Ba2La2CoTe2O12 (No. 148), neutral V_Te center, 38 atoms/cell by r2SCAN meta-GGA -> average nearest-neighbor outward relaxation at the defect site 0.337 Å, largest host-atom relaxation distance 0.431 Å
Zr6C3N2 (C2/m) by HSE06 hybrid DFT -> electronic DOS in a window of about ±0.4 eV centered on the Fermi energy 0.254 states/eV per atom
(001)-oriented B20 CrGe surface (No. 198), 7.1 Å thick film by GGA-PBEsol (remark: doubtful) -> electron work function 4.37 eV
(001)-oriented GdBi surface (No. 225), 15.7 Å thick film by WC -> largest atomic spin magnetic moment 6.949 μ_B
(001)-oriented YAgSe2 surface (No. 19), 20.4 Å thick film by GGA-PBEsol -> ionization potential (IP) 5.74 eV
In3GaAl2Sb6 (No. 3) by HSE06 hybrid DFT -> calculated largest energy gap near the Fermi level 0.893 eV, calculated energy gap between occupied and unoccupied states 0.893 eV
Au5ZnSb (No. 123) by r2SCAN meta-GGA -> volume 19.2 Å³/atom
KHO (P21/c), neutral He interstitial, 24-atom cell by HSE06 hybrid DFT -> calculated largest energy gap near the Fermi level 5.576 eV, calculated energy gap between occupied and unoccupied states 5.576 eV